First-principles data

- cubic LiRhZnSn (F4̄3m), (110) surface: r2SCAN meta-GGA r²SCAN adsorption energy E_ads of molecularly adsorbed H₂ -0.20 eV
- orthorhombic RhPd₂Au₃Be₄ (Amm2), (001) surface: r2SCAN meta-GGA r²SCAN adsorption energy E_ads of molecularly adsorbed H₂ -0.73 eV